r2SCAN run on a-InGaZnO₄, O atom (bonded to 1 In and 2 Ga; 3.66 Å from the defect) at an O vacancy (charge 0; the missing O was bonded to 1 In, 1 Ga and 1 Zn; nearest metals Ga at 1.8 Å, In at 2.1 Å, Zn at 2.4 Å, Ga at 2.8 Å and Ga at 3.2 Å) (remark: such values missed their lab check; a learned potential made the glass; it may ionize in a larger cell) finished: quadrupole coupling C_Q of ¹⁷O = 4.21 MHz, field-gradient asymmetry η = 0.37